First-principles data

La2SnO, (001)-cut slab, about 9 Å thick (on the ordered crystal's own axes), with Lu for the outermost La / hybrid DFT (HSE06) / electronic density of states near the Fermi level (within about 0.2 eV): 0.176 states/eV per atom
monoclinic Pd8SnSb2 [C2/m] / PET-MAD-S 1.6 (machine-learned potential) (remark: without LO-TO splitting) / top zone-centre optical mode: 205 cm^-1